{"compound": "Fr₂NaYbAt₆", "space_group": "Fm3̄m", "method": "r2SCAN+rVV10", "saturation magnetization [T]": 0.021, "spin polarization P at the Fermi energy [%]": -70}
{"compound": "Cr₂ZrSe₄", "space_group": "C2/m", "method": "r2SCAN", "saturation magnetization [T]": 0.59, "spin polarization P at the Fermi energy [%]": 70}
{"compound": "Fe₃Co₄Si", "space_group": "I4/mmm", "method": "r2SCAN", "saturation magnetization [T]": 2.04, "spin polarization P at the Fermi energy [%]": 27}
{"compound": "K₂CoP₄O₁₂", "space_group": "Cc", "method": "r2SCAN+U", "saturation magnetization [T]": 0.13}
{"compound": "BaCuAmS3", "space_group": "Cmcm", "method": "r2SCAN", "saturation magnetization [T]": 0.49, "spin polarization P at the Fermi energy [%]": 100}
{"compound": "SrCa₄Ga₂", "space_group": "P2₁/m", "method": "r2SCAN", "saturation magnetization [T]": 0.007, "spin polarization P at the Fermi energy [%]": 20}
{"compound": "NbV₅Ru₆", "space_group": "Cmmm", "method": "r2SCAN", "saturation magnetization [T]": 0.34, "spin polarization P at the Fermi energy [%]": 71}
{"compound": "Zr2PdGa3", "space_group": "P63/mmc", "method": "r2SCAN", "saturation magnetization [T]": 0.18, "spin polarization P at the Fermi energy [%]": -30}
{"compound": "NiRh3Pt", "space_group": "C2/m", "method": "r2SCAN", "saturation magnetization [T]": 0.34, "spin polarization P at the Fermi energy [%]": -5}
{"compound": "Co8Ir", "space_group": "I4/mmm", "method": "r2SCAN", "saturation magnetization [T]": 1.83, "spin polarization P at the Fermi energy [%]": -58}
{"compound": "RbCrSnTe₃", "space_group": "P2₁/m", "method": "r2SCAN+rVV10", "saturation magnetization [T]": 0.17}
{"compound": "Li₄AgPu₃S₈", "space_group": "R3̄m", "method": "r2SCAN", "saturation magnetization [T]": 0.46, "spin polarization P at the Fermi energy [%]": 99}